## tetragonal Fe$_2$La$_2$O$_3$S$_2$ in I4/mmm, (100) facet, thickness t = 3.9 Å
PBEsol results
max. atomic spin moment m$_s$: 3.233 μ_B

## Li4IrO5 in I4/m, (110) surface, 9.4 Å film
PBEsol results
average DOS within approximately ±0.2 eV of the Fermi level: 0.574 states/eV per atom

## BiSb3Te6 in P21/m, (010) surface, 8.5 Å film
PBEsol results
valence band maximum below the vacuum level: 4.9 eV

## hexagonal AlC$_2$SbZr$_4$ in P$\bar{6}$m2, neutral antisite Zr on the Sb sublattice, relative to the pure elements, supercell of 32 atoms
r2SCAN+D3(BJ)-ATM+SOC results
remark: doubtful: it includes the strain energy of another functional's geometry
E$_{form}$: 1.9 eV

## orthorhombic CaMgO$_8$Ti$_4$ in Amm2
r2SCAN results
theoretical density: 4.452 g/cm3
⟨d$_{NN}$⟩: 2.036 Å
lattice parameter along the a axis: 9.995 Å
b-axis lattice constant: 2.968 Å
lattice constant c: 9.652 Å
mean Ca–neighbor distance (6 nearest neighbors): 2.334 Å

## Ba2LaO3 in Immm, (001) surface, 11.5 Å film
r2SCAN results
surface formation energy: 0.5 J/m^2

## monoclinic Au$_2$In$_2$Sn in P2$_1$/m, (010) facet, thickness t = 4.7 Å
HSE06 results
calculated band gap E$_g$: 0.0 eV

## AlC$_2$Zr$_3$ MAX phase, substitutional Bi on the Zr site (6-fold site), 1/18 substitution
PBEsol results
energy of substitution: 7.2 eV

## Ge2STe in Cc, neutral Te vacancy, 32-atom cell
HSE06 results
calculated largest eigenvalue gap in the neighborhood of the Fermi level: 0.470 eV
calculated electronic gap between occupied and empty levels: 0.470 eV

## Cd5HgS3Se3 in Cm
GLLB-SC results
conduction-band effective mass: 0.11 m_0

## orthorhombic Ba$_2$Se$_3$ in Cmc2$_1$, (010) facet, thickness t = 13.2 Å
HSE06 results
calculated lowest direct bandgap: 2.292 eV

## trigonal Cs$_2$O$_6$PdTe in P$\bar{3}$m1, (11$\bar{2}$0) facet, thickness t = 12.8 Å
HSE12s results
CBM depth below vacuum: 3.7 eV